Computed values

r2SCAN run on Ge2La3Ni4Si2 [Immm, orthorhombic] finished: elastic stiffness C11 = 150 GPa, elastic stiffness C12 = 69.9 GPa, elastic stiffness C13 = 76.1 GPa, elastic stiffness C22 = 175 GPa, elastic stiffness C23 = 85.0 GPa, elastic stiffness C33 = 176 GPa
r2SCAN run on Ga2Ni5Ti [I4/mmm, tetragonal] finished: ε′(633 nm) = -2.8, imaginary dielectric function ε2(633 nm) = 32
r²SCAN+rVV10 run on Ca3BN2I3 [R32] finished: NN B–N separation = 1.33 angstrom, NN Ca–N separation = 2.32 angstrom, NN Ca–I separation = 3.16 angstrom
r2SCAN run on RhGa2Al6 [P-62m] finished: NN Rh–Al separation = 2.52 angstrom, NN Ga–Al separation = 2.59 angstrom
r²SCAN+SOC run on C11H8BrN3O3 [P21, monoclinic] finished: magnitude of the valence-band spin splitting = 0.00 meV, conduction-electron spin splitting = 0.00 meV
r²SCAN+rVV10 run on Bi4In15Sb [P4/mmm, tetragonal] finished: 450 nm reflectance = 78 %, 550 nm reflectance = 79 %, 633 nm reflectance = 83 %, 650 nm reflectance = 83 %
r2SCAN run on MgRh7 [Fm-3m] finished: ΔHf = -0.15 eV atom⁻¹
r2SCAN run on Cu2GaY3 [P4/mmm, tetragonal] finished: reflectance trough wavelength = 460 nm, reflectivity at the dip wavelength = 42 %
r2SCAN run on AlLaMg14 [P-6m2, hexagonal] finished: absorptive part of the interband relative permittivity at 3 eV = 4.9, absorptive part of the interband relative permittivity at 5 eV = 1.1
r2SCAN run on Ca7Ge2N2Sn [Cmmm, orthorhombic] finished: DOS at the Fermi level = 0.19 per eV per atom
r²SCAN+U shifted to the HSE06 gap run on Cl8CoLi6 [Fm-3m, cubic] finished: direct absorption onset at α = 10 μm⁻¹ = 5.89 eV, direct optical absorption coefficient α at λ = 589 nm = 0.00 per μm, photovoltaic efficiency limit of a 0.5 μm film from direct optical transitions = 0.0 %
HSE06 run on Cs4Ge2O7Pd [P-1, triclinic] finished: calculated lowest direct bandgap = 4.07 eV, calculated band gap including spin-orbit coupling = 3.94 eV
r2SCAN run on AlGaMo [P-1, triclinic] finished: electron occupation of the 3p subshell per aluminum atom = 2.0, barycentre of the filled part of the Al 3p band referenced to the Fermi energy = -3.74 eV
r2SCAN run on ScNiIrAl [F-43m] finished: bare Drude plasma energy = 5.38 eV, first (lowest) plasmon energy = 15.57 eV, −Re(ε)/Im(ε) at a wavelength of 633 nm = 0.18, solar absorptance of an opaque sample = 43 %, daylight transmission at 10 nm thickness = 42 %, avg. Im ε_inter for λ from 800 to 2500 nm = 30
r2SCAN run on As2MnZr [P4/nmm, tetragonal] finished: d ln μ/d ln V of the magnetic moment μ = 0.74, bulk modulus (K) = 111 GPa
r2SCAN run on C3Ga3Hf2Mn4 [C2/c, monoclinic] finished: magnetization M = 0.00 μB per atom